Calculated properties

## Fe₇RhSe₁₆ (No. 148)
r2SCAN results
theoretical density: 7.50 g/cc
energy relative to competing phases: 58 meV/atom
cohesive energy: 3.57 eV atom⁻¹
D(EF): 0.19 per eV per atom

## AuHf₂N (No. 194)
r2SCAN results
theoretical density: 14.88 g/cc
energy relative to competing phases: 93 meV/atom
cohesive energy: 6.42 eV atom⁻¹
D(EF): 0.29 per eV per atom

## Rh2O3(II)-type Al₂O₃
r2SCAN results
theoretical density: 4.07 g/cc
energy relative to competing phases: 101 meV/atom
cohesive energy: 6.35 eV atom⁻¹
lab value: Al2O3 (hexagonal, R-3c): cohesive energy 6.342 eV per atom (0 K); Al2O3 (phase not stated): density 3.97 g/cm³ (298 K, fiber)

## CsCuNdTe₃ (No. 63)
r2SCAN results
theoretical density: 5.40 g/cc
energy relative to competing phases: 59 meV/atom
D(EF): 0.77 per eV per atom

## Sc6Ga2O (Fm-3m)
r²SCAN+rVV10 results
theoretical density: 4.25 g/cc
energy relative to competing phases: 48 meV/atom
cohesive energy: 4.86 eV atom⁻¹
D(EF): 0.74 per eV per atom

## AgCuS₄SnZn (No. 82)
r²SCAN+rVV10 results
theoretical density: 4.78 g/cc
energy relative to competing phases: 20 meV/atom
cohesive energy: 3.61 eV atom⁻¹

## BiCuO₂ (No. 11)
r²SCAN+rVV10 results
theoretical density: 8.03 g/cc
energy relative to competing phases: 62 meV/atom
cohesive energy: 4.07 eV atom⁻¹

## Cl₃RbZn (No. 4)
r2SCAN results
theoretical density: 2.59 g/cc
energy relative to competing phases: -1 meV/atom
cohesive energy: 3.00 eV atom⁻¹

## Cd₅S₄Se (No. 119)
r²SCAN+rVV10 results
theoretical density: 4.98 g/cc
energy relative to competing phases: 5 meV/atom
cohesive energy: 2.93 eV atom⁻¹

## Cs₂N₂O₅ (No. 46)
r²SCAN+rVV10 results
theoretical density: 3.75 g/cc
energy relative to competing phases: 13 meV/atom
cohesive energy: 3.91 eV atom⁻¹

## alpha-CoSn₃
r²SCAN+rVV10 results
theoretical density: 8.36 g/cc
energy relative to competing phases: 40 meV/atom
cohesive energy: 3.81 eV atom⁻¹
D(EF): 0.33 per eV per atom

## AcGaO3 (Pm-3m)
r2SCAN results
theoretical density: 9.33 g/cc
energy relative to competing phases: -43 meV/atom
cohesive energy: 5.94 eV atom⁻¹